We ran r²SCAN+rVV10 on a top Cu atom (originally bonded to 3 I) carrying 1 PMe3 on (110) facet of CuI (in-plane supercell area: 1.52 nm2) (remark: includes a rearrangement of the surface) and found that its Bader charge on Cu is 0.33 e, its combined Bader charge of the ligands is 0.20 e, its Δz of the Cu atom (positive outward) is 0.93 angstrom, its shortest copper–surface bond length is 2.62 angstrom and its CN of Cu to the surface (remaining bonds, excluding ligands) is 3.
When a top Cu atom (originally bonded to 3 O) carrying 2 Me2amd (the surface has 2 H on its O atoms; Me2amd = N,N'-dimethylacetamidinate) on bare CuO(111) (1.39 nm² cell) is calculated with r²SCAN+rVV10 (remark: a state may be metastable; crowded by its periodic images; r2SCAN+rVV10 distorts this crystal's cell), the Bader charge on Cu is 0.99 e, the combined Bader charge of the ligands is -0.88 e, the Δz of the Cu atom (positive outward) is 1.06 angstrom, the shortest copper–surface bond length is 1.90 angstrom and the CN of Cu to the surface (remaining bonds, excluding ligands) is 1.
We ran r²SCAN+rVV10 on interstitial Cu in GaAlSb2 (P-4m2) (an ordered alloy) and found that its QTAIM charge of the Cu atom with the defect in the +1 charge state is -0.07 e.